Q: What does rev-vdW-DF2 give for Ru/Si-terminated CsCl-type RuSi(110) precovered with 6.2 C per nm², with SiN(CH₃)₂ adsorbed (periodic surface cell of 0.97 square nanometres) (remark: the surface itself rearranges; the layer rearranges into a higher form than its reference, and a lower one may exist; an adsorbed state may be short-lived; may include a further rebuilding of the surface)?
A: The shortest bond from adsorbate Si to surface Ru is 2.33 Å, the shortest bond from adsorbate Si to surface Si is 2.52 Å, the C-N bond length within the adsorbate is 1.46 Å and the N-Si bond length within the adsorbate is 1.70 Å.

Q: What does r2SCAN give for the As_Si-Cl_C complex in 4H-silicon carbide (P6₃mc) (4H structure, charge state 0, at the silicon site coordinated by 4 C at 1.89 to 1.90 Å and the carbon site coordinated by 4 Si at 1.88 to 1.90 Å)?
A: The Bader charge of C (mean over 3 atoms 2.3 Å from the defect's centre) is -2.27 e, the Bader charge of Si (mean over 2 atoms 2.9 Å from the defect's centre) is 2.73 e, the Bader charge of Si (one atom 3.3 Å from the defect's centre) is 1.95 e, the Bader charge of C (mean over 2 atoms 3.4 Å from the defect's centre) is -2.74 e, the Bader charge of Si (mean over 3 atoms 3.6 Å from the defect's centre) is 2.73 e and the Bader charge of C (mean over 3 atoms 4.2 Å from the defect's centre) is -2.73 e.

Q: What does rev-vdW-DF2 give for SiHI2 adsorbed on Si-terminated tetragonal WSi2(112) precovered with 14.5 F per nm² (1.24 nm² cell) (remark: this method missed its lab check on clean surfaces; the surface itself rearranges; the layer rearranges into a higher form than its reference, and a lower one may exist; an adsorbed state may be short-lived; the layer has a lower arrangement that the search missed; may include a further rebuilding of the surface)?
A: The change in adsorption energy from the clean surface (positive if weaker) is 0.72 eV.

Q: What does r²SCAN molecular dynamics give for the recoil ejection of O from the surface of bare bixbyite In2O3(111) (kick 50° from the outward normal at a random open azimuth to the O atom, which has 3 O-In bonds to the surface and is outermost, 1.78 nm² cell at 0 K, one trajectory after a recoil of 7.885 eV)?
A: The magnetic moment within the O's atomic spheres (at 8.68 fs) is 0.00 μB, the magnetic moment within the O's atomic spheres (at 19.33 fs) is 0.76 μB, the magnetic moment within the O's atomic spheres (at 32.54 fs) is 1.10 μB and the magnetic moment within the O's atomic spheres (at 52.5 fs) is 1.37 μB.

Q: What does r²SCAN ΔSCF give for an O atom (neighbours Zn at 1.92 Å (which has 3 O), Zn at 1.98 Å (4 O), Zn at 1.99 Å (4 O), Zn at 2.04 Å (4 O)) in Ga-Zn-O in the amorphous phase (Ga:Zn at. ratio 1:2) (quenched sample no. 7, free of defects) (remark: not checked against measurements; a learned potential made the glass)?
A: The core-level O 1s binding-energy shift (relative to its element's mean in the defect-free film) is 0.34 eV.

Q: What does r²SCAN+rVV10 give for antipolar orthorhombic (Pbca) HfO2 with Al on 12.5% of the cation sites and compensating vacancies on 3.12% of the O sites (clamped to the polar phase's (001) plane at +2% biaxial strain, in its own lowest orientation, one quasi-random Hf28Al4O62 cell)?
A: The volume per cation site is 33.01 Å³ and the mean in-plane stress (positive if tensile) is 8.8 GPa.

Task: estimate the PBEsol on r²SCAN+rVV10 geometries result for an unsupported (101) slab of rutile GeO₂ (space group P42/mnm) containing 6 cation layers (p(2×1), both faces with 1 O replaced by 2 Cl apiece, per 46 Å² cell) (remark: not checked against measurements).
Answer: surface energy (mean of both faces, relative to the crystal and free HCl and H2O at 0 K) 1.14 J/m2, energy relative to the bulk rutile (P42/mnm) phase and free HCl and H2O at 0 K 274.9 meV per cation, energy change from the bare film (per O replaced by 2 Cl, taking up HCl and giving off H2O, negative if favorable) -1.349 eV and magnitude of the difference between its faces' vacuum levels 0.04 eV

Q: What does r²SCAN+rVV10 give for the noncentrosymmetric orthorhombic Pca2₁ polymorph of Hf₀.₅Zr₀.₅O₂ ((101) thin film, in-plane biaxial strain +3%, one Hf₁₆Zr₁₆O₆₄ quasirandom supercell, homogeneous ferroelectric switching along the polar/spacer layer-exchange path) (remark: not checked against measurements; probably an upper bound; the band's highest image may be no saddle; another path to the same state is lower)?
A: The switching barrier is 67.8 meV per formula unit.

Task: estimate the r²SCAN with semicore states result for an O atom (bonded to 2 In, 1 Ga and 1 Zn at 1.96 to 2.34 Å) in amorphous 3:2:1 indium-gallium-zinc oxide (quenched sample no. 6, free of defects) (remark: such values missed their lab check; a learned potential made the glass; the sign means little, as η is near 1).
Answer: quadrupole coupling C_Q of ¹⁷O 2.48 MHz

Q: What does r2SCAN give for an In atom (neighbours O at 2.10, 2.12, 2.14, 2.22, 2.24 and 2.32 Å; nearest metal In at 3.07 Å; 2.73 Å from the defect) at interstitial H (charge +1; as a hydroxyl; nearest metals Zn at 2.4 Å, Ga at 2.4 Å, In at 2.6 Å, In at 2.6 Å and In at 2.7 Å) in amorphous 1:2:1 indium-gallium-zinc oxide (remark: such values missed their lab check, which had only other elements; a learned potential made the glass; the sign means little, as η is near 1)?
A: The quadrupole coupling C_Q of ¹¹⁵In is 200 MHz and the field-gradient asymmetry η is 0.97.

Q: What does r²SCAN+rVV10 give for the band of the scissor of CH2 bonded to C and two Ru (2 modes per cell) at the reacting site after the step Et* → CH2=CH2* + H* (earlier: Et is adsorbed alone) on adsorbate-free Ru(0001) (slab model with a cell area of 1.0 nm²) (remark: such values missed their lab check in r2SCAN+rVV10; the product may have lower forms)?
A: The harmonic wavenumber of the band's lowest mode is 1417 cm-1 and the harmonic wavenumber of the band's highest mode is 1434 cm-1.

Q: What does LAK on r²SCAN geometries give for an O atom (bonded to 1 Ga and 2 Zn; 3.07 Å from the defect) at an O vacancy (charge 0; the missing O was bonded to 2 Ga and 1 Zn; nearest metals Ga at 1.5 Å, Ga at 1.6 Å, Zn at 1.6 Å, Zn at 3.7 Å and Ga at 3.8 Å) in amorphous Ga-Zn oxide (Ga:Zn = 2:1) (remark: such values missed their lab check; a learned potential made the glass; the sign means little, as η is near 1)?
A: The quadrupole coupling C_Q of ¹⁷O is 3.51 MHz.

Q: What does G0W0@ωB97X-D3(BJ)//ωB97X-D3(BJ) give for gaseous SiH2(PH3) (name: dihydrido(phosphine)silicon) (remark: not checked against measurements)?
A: The binding energy of occupied level 6 (counted from the highest, with levels of like energy grouped) is 22.4 eV.

Q: What does rev-vdW-DF2 give for the reaction Al(CH₃)₃* → Al(CH₃)₂* + CH₃* on Al/Ir-terminated IrAl(110) precovered with 7.8 Cl per nm² (periodic surface cell of 1.02 square nanometres) (remark: this method missed its lab check on clean surfaces' barriers; the layer rearranges into a higher form than its reference, and a lower one may exist; the clean surface was searched harder than the layer; only an estimate, as no saddle converged; it binds differently on the clean surface; the clean surface's value is doubtful)?
A: The energy of the transition state less that on the clean surface, both relative to the gas is 1.30 eV.

Q: What does DD-PBE0 on HSE06 geometries give for the C_N-Mg_Al complex in wurtzite aluminum nitride (P6₃mc) (defect charge 0, total spin 1, approximate point group Cs) (remark: such values missed their lab check; the ground state is unsure; not corrected for spin contamination; values under 150 MHz may be the supercell's)?
A: The zero-field splitting D (spin-spin part only) is 16900 MHz and the size of the zero-field splitting E (spin-spin part only) is 110 MHz.

Q: What does rev-vdW-DF2//r²SCAN+rVV10 give for the reaction Br(g) → Br(surface) on initially bare Pd(111), after adsorbing 5.1 Br per nm² (0.79 nm² cell) (remark: r2SCAN+rVV10 missed its lab check; its electronic state is in doubt; r2SCAN+rVV10's magnetism here may be an artefact)?
A: The mean reaction energy (from zero up to this coverage) is -3.05 eV.